Calculated properties

Crystal; Space group; Method; Formation energy [eV/atom]
C16H21N3; #9; r2SCAN+rVV10; -0.05
Sr2RhPd4Sb3; #115; DFT-r2SCAN; -0.68
CaLa2Te4; #63; r2SCAN+rVV10; -1.79
LaCrGa5; #123; DFT-r2SCAN; -0.31
Fe3NiAs8; #10; DFT-r2SCAN; -0.17
In8SnBi2; #71; DFT-r2SCAN; 0.04
Ta10Ga6B; #162; DFT-r2SCAN; -0.42
FrCrF4; #189; r2SCAN+U; -3.09
LuNb3(PO4)6; R3; DFT-r2SCAN; -2.72
Ba3Ni4In4; #217; DFT-r2SCAN; -0.28
PtAg; #187; DFT-r2SCAN; -0.07
RbK2VSe4; #121; r2SCAN+rVV10; -1.21